- monoclinic IrCo₃ (space group P2/m): DFT (r2SCAN) net magnetization 1.50 μ_B/atom
- (101)-oriented scheelite-type MoSrO₄ surface: DFT (r2SCAN) surface energy γ 0.65 J m-2
- tetragonal Bi₂MnLa (space group P4/nmm), neutral missing manganese atom, Mn-rich chemical potentials: DFT (r2SCAN) formation energy -0.01 eV
- tetragonal InPt₆Mg₅ (space group P4/mmm): DFT (PBEsol) calculated band gap 0.00 eV
- (101̄7)-oriented rhombohedral TaSc₂S₆ surface (space group R3̄): vdW-DF-cx work function 5.69 eV
- cubic Pd₆AgYO₈ (space group Pm3̄): DFT (r2SCAN) E_form of the lowest-energy stoichiometric antisite pair 0.81 eV
- monoclinic HfY₄N₅ (space group C2/m): DFT (r2SCAN) modulus of rigidity (G) 142 GPa, E 339 GPa
- monoclinic SnCaK₂F₆ (space group Pc): r2SCAN+rVV10 formation energy per atom -3.17 eV per atom
- (211)-oriented pyrochlore Mn₂Gd₂O₇ surface: DFT (r2SCAN) VBM depth below vacuum 5.13 eV
- ZrIr2Pd2 (space group Cmmm): DFT (r2SCAN) theoretical density 14.73 g/cm³, cohesive energy of the solid 6.27 eV per atom, D(E_F) 0.54 per eV per atom
- (101)-oriented tetragonal CuK₂AsS₄ surface (space group I4̄): DFT (r2SCAN) surface energy γ 0.25 J m-2
- monoclinic Th₃Y₂N₆ (space group C2/m): hybrid DFT (HSE06) calculated band gap 2.19 eV